Calculated properties

Compound, System, Theory, Remark, Dissolution energy of rutile TiO2 with displaced host cations forming monoclinic HfO2 [eV per Ti]
"free-standing Hf0.5Zr0.5O2 slab (parent phase: polar orthorhombic Pca21, orientation: (111), cation layers: 6)", "polar axis c, Hf and Zr in alternate planes, with 1 × (OH⁻ added on the positive face and H⁺ added on the negative face), doped with 1 Ti for Hf per 45 Å² cell, dopants in the middle layers", LDA on r2SCAN+rVV10 geometries, not checked against measurements, 0.371